Compound	Space group	Method	Average volume per atom [Å^3/atom]
Mg1 Ni2 Y1	P6₃/mmc	GGA-PBEsol	16.7